Mg<sub>4</sub>IrPtSn<sub>2</sub> (P-6m2) | WC | N(E) within ~0.4 eV of E<sub>F</sub> 0.219 states/eV per atom